Simulation summary

strontium platinum arsenide Sr2PtAs2 in Cmc21, #36, (130) face; the study of adsorption in HSE06+D4 (starting from r²SCAN's structures); S* adsorption energy ΔE_ads (hybrid DFT, HSE06+D4): -1.345 eV
Ca-Ag-Al compound Ca2Ag12Al5 in R-3m, #166, (10-11) face; the study of adsorption in HSE06+D4 (starting from r²SCAN's structures); S* adsorption energy ΔE_ads (hybrid DFT, HSE06+D4): -2.48 eV
indium zirconium selenide In2ZrSe3 in P21/m, #11, (100) face; the study of adsorption in HSE06+D4 (starting from r²SCAN+rVV10's structures); S* adsorption energy ΔE_ads (hybrid DFT, HSE06+D4): 0.04 eV
Li5Cu7 in C2/m, (010) surface; the study of adsorption in HSE06+D4 (starting from r²SCAN's structures); S* adsorption energy ΔE_ads (hybrid DFT, HSE06+D4): -2.75 eV
stannite-type Cu2CdSnS4(001) surface, slab: large; the study of adsorption in HSE06+D4 (starting from r²SCAN's structures); S* adsorption energy ΔE_ads (hybrid DFT, HSE06+D4): 1.14 eV